[MACE-MPA-0 (machine-learned potential)] Rb2RuI6 [Fm-3m]: bulk modulus B0 = 8 GPa
[PBEsol] ordered Hf₀.₂Ti₀.₈N [No. 71]: bulk modulus B0 = 292 GPa
[PET-OMAD-S (machine-learned potential)] Ag2HgGeS3Te [Cm]: bulk modulus B0 = 47 GPa
[PBEsol] ordered Hf₀.₅Zr₀.₅NbSn [No. 107]: bulk modulus B0 = 137 GPa
[MACE-MPA-0+D3(BJ) (machine-learned potential)] AlInGa6Te4Se4 [P1]: bulk modulus B0 = 29 GPa
[SevenNet-l3i5 (machine-learned potential)] MnFe₄PtNi₄ [No. 99] (remark: doubtful: it relaxed to a cell whose proportions differ from the given one's by over 8%): bulk modulus B0 = 251 GPa
[SevenNet-l3i5 (machine-learned potential)] Hf₂ZrCo [No. 36]: bulk modulus B0 = 114 GPa
[PBEsol] Sc₃ZnC [No. 63]: bulk modulus B0 = 84 GPa